Computed values

a-CoFeNiB (atomic ratio Co:Fe:Ni:B = 62:14:7:17) by r2SCAN meta-GGA (remark: a learned potential made the glass) => density 8.271 g/cm³, mean coordination 12.3, mean bond length 2.436 Å, formation energy 0.0348 eV/atom
glassy (SiO2)0.59(Al2O3)0.205(CaO)0.205 by r2SCAN+rVV10 (remark: a learned potential made the glass) => density 2.629 g/cm³, Young's modulus 83.1 GPa, mean coordination of the cations 4.42, mean bond length 1.861 Å, formation energy -3.14 eV/atom
amorphous Hf85Si10Al5 oxide by r2SCAN+rVV10 (remark: a learned potential made the glass) => density 8.568 g/cm³, Young's modulus 151 GPa, mean coordination of the cations 6.17, mean bond length 2.068 Å, formation energy -3.63 eV/atom
melt-quenched amorphous Zr19.5Bi9.4Ti4.2Ge1.7O65.1 by r2SCAN+rVV10 (remark: a learned potential made the glass) => density 6.196 g/cm³, Young's modulus 95.1 GPa, mean coordination of the cations 5.98, mean bond length 2.141 Å, formation energy -2.95 eV/atom